Simulation summary

1. Cs2PbCdF6 (Fm-3m): r2SCAN theoretical least direct gap with spin-orbit coupling 4.71 eV
2. TiW3 (Fm-3m): r2SCAN states at the Fermi level 0.78 per eV per atom
3. LaYRhGe (Amm2): r2SCAN elastic constant (C11) 118 GPa, elastic constant (C12) 43.0 GPa, elastic constant (C13) 65.2 GPa, elastic constant (C22) 104 GPa, elastic constant (C23) 69.7 GPa, elastic constant (C33) 144 GPa
4. CoTiTeO6 (P-31c): r2SCAN+U hole mass (in the ab plane) 5.0 m_e, hole mass (along c) 37 m_e
5. Na2BaCuV2O8 (C2/c): r2SCAN formation energy -2.4 eV/atom
6. Ac(SeO4)Cl (C2/m): r2SCAN shifted to the HSE06 gap refractive index at 589 nm (along b) 1.70, refractive index at 589 nm (along c) 1.76, refractive index at 589 nm (perpendicular to the bc plane) 1.79
7. PbCu(HF2)F4 (P-1): r2SCAN theoretical least direct gap with spin-orbit coupling 1.23 eV
8. Ni6Zn5Ge (Immm): r2SCAN field gradient Vzz (Ge) -2.50 ×10²¹ V/m², field gradient's asymmetry (Ge) 0.32, quadrupole coupling size (Ge) 11.8 MHz, highest NQR line (Ge) 1.96 MHz